Q: What does r2SCAN+rVV10 give for Sr-doped monoclinic Hf0.5Zr0.5O2 (P21/c) with Sr on 9.38% of cation sites and charge-compensating vacancies on 4.69% of O sites (fully relaxed, single Zr15Hf14Sr3O61 SQS)?
A: The mean Z* of Sr is 2.61 e, the mean Z* of Hf is 5.09 e, the mean Z* of Zr is 5.20 e and the mean Z* of O is -2.57 e.